First-principles data

Crystal  Symmetry  Method  Bulk modulus B_0 [GPa]
rhombohedral CuFeO₃  R-3  r2SCAN+U  207